Calculated properties

potassium sodium rhenium nitride (KNaRe2N4) [P-3m1, No. 164] by r²SCAN → mass per unit volume 9.07 g cm⁻³, DOS at the Fermi level 0.01 per eV per atom
Pd-Pt-Cd compound PdPt4Cd4 [I4/mmm, No. 139] by r²SCAN → mass per unit volume 14.68 g cm⁻³, energy relative to competing phases 48 meV atom⁻¹, cohesive energy (E_coh) 3.79 eV atom⁻¹, DOS at the Fermi level 0.31 per eV per atom
BCo3MgSi [P-62m, No. 189] by r²SCAN → mass per unit volume 6.44 g cm⁻³, cohesive energy (E_coh) 4.75 eV atom⁻¹
FeSbF6 [R-3] by r²SCAN+U → mass per unit volume 4.04 g cm⁻³, energy relative to competing phases 97 meV atom⁻¹
neodymium titanium oxide (Nd2Ti2O7) [P21/c, No. 14] by r²SCAN → mass per unit volume 6.05 g cm⁻³, energy relative to competing phases 13 meV atom⁻¹; vs experiment: Nd2Ti2O7 (P21/m): density 5850 kg/m³
NdCuOTe [P4/nmm] by r²SCAN → mass per unit volume 7.36 g cm⁻³, energy relative to competing phases 22 meV atom⁻¹
La2AlO3N [I4mm] by r²SCAN → mass per unit volume 6.71 g cm⁻³, energy relative to competing phases 48 meV atom⁻¹, cohesive energy (E_coh) 6.59 eV atom⁻¹
Rb-Au-Zn compound Rb2Au3Zn3 [P3m1, No. 156] by r²SCAN+rVV10 → mass per unit volume 7.38 g cm⁻³, energy relative to competing phases 35 meV atom⁻¹, cohesive energy (E_coh) 2.48 eV atom⁻¹, DOS at the Fermi level 0.27 per eV per atom
niobium nickel phosphide (NbNiP2) [Pnma, No. 62] by r²SCAN → mass per unit volume 6.46 g cm⁻³, energy relative to competing phases 11 meV atom⁻¹, cohesive energy (E_coh) 5.27 eV atom⁻¹, DOS at the Fermi level 0.31 per eV per atom; vs experiment: density 6.25 g/cm³ (orthorhombic, directly measured density)
ordered K0.5Li1.5Au [P4/nmm, No. 129] by r²SCAN → mass per unit volume 4.78 g cm⁻³, energy relative to competing phases 61 meV atom⁻¹, cohesive energy (E_coh) 2.43 eV atom⁻¹, DOS at the Fermi level 0.35 per eV per atom
half-Heusler AsCdLi [F-43m, No. 216] by r²SCAN+rVV10 → mass per unit volume 5.29 g cm⁻³, energy relative to competing phases -74 meV atom⁻¹, cohesive energy (E_coh) 2.58 eV atom⁻¹
Mg-Ir-Al compound MgIr2Al [Fm-3m, No. 225] by GGA-PBEsol → mass per unit volume 13.09 g cm⁻³, DOS at the Fermi level 0.27 per eV per atom